DFT results

Q: What does HSE06 give for the point defect Au(Pb) in trigonal CsPbInCl6 (P312) (1 in 6) (remark: doubtful: it includes the strain energy of another functional's geometry)?
A: The substitution energy is 3.27 eV.

Task: estimate the revPBE0 result for the point defect Pb(Ga) (site 2 of 4) in trigonal In2Ga4P5As (P3m1) (25% Pb).
Answer: calculated widest gap near the Fermi level 0.498 eV and calculated gap between filled and empty levels 0.000 eV

Q: What does HSE06 give for Hg substituting for Ga in Sr5Au2Ga (Fmmm) (1 in 4)?
A: The density of states within about 0.4 eV of the Fermi level is 0.607 states/eV per atom.

Q: What does LDA give for the neutral point defect V(Y) (9-fold site) in orthorhombic Y5InAl2 (Fmmm) (32-atom cell)?
A: The density of states within about 0.4 eV of the Fermi level is 1.150 states/eV per atom.

Task: estimate the BEEF-vdW result for orthorhombic Al11InP2Sb10 (Amm2).
Answer: hole mass (harmonic mean over directions) 0.293 m_e

Q: What does TASK give for the point defect Fe(Ti) (site 1 of 2) in tetragonal HfTi5Nb2N8 (I4/mmm) (20% Fe)?
A: The density of states within about 0.4 eV of the Fermi level is 0.382 states/eV per atom, the spin polarisation near the Fermi level is -4.26 %, the net spin moment of the cell is 2.949 μB and the largest spin moment on one atom is 3.329 μB.

Q: What does EAM (force field) give for TiTa5Pt2 (P-4m2)?
A: The elastic constant C44 is 28.12 GPa, the Poisson's ratio (Hill average) is 0.374, the longitudinal speed of sound in a polycrystal is 3.837 km/s, the transverse speed of sound in a polycrystal is 1.722 km/s and the elastic Debye temperature is 220.7 K.

Task: estimate the LC-ωPBE result for the neutral point defect V(Se) (4-fold site) in monoclinic germanium monoselenide (Cm) (30-atom cell).
Answer: calculated widest gap near the Fermi level 4.631 eV and calculated gap between filled and empty levels 4.631 eV
In the lab, undoped GeSe (orthorhombic) shows a band gap of 1.2 eV (approximate value).

Task: estimate the PBEsol result for the point defect Au(Ti) in tetragonal Ti2Ag (I4/mmm) (1 in 18).
Answer: density of states within about 0.4 eV of the Fermi level 0.855 states/eV per atom

Q: What does LDA give for the point defect Ga(Ge) in orthorhombic Ba4GeP (Fddd) (1 in 4) (remark: doubtful: it includes the strain energy of another functional's geometry)?
A: The substitution energy is 0.68 eV.

Task: estimate the HSE06 result for Ge2SbPTe6 (Pm).
Answer: density of states within about 0.4 eV of the Fermi level 0.354 states/eV per atom

Task: estimate the r2SCAN result for a (101)-oriented surface of tetragonal MgRu2Al3 (P4/mmm) (11.7 Å film).
Answer: work function 3.87 eV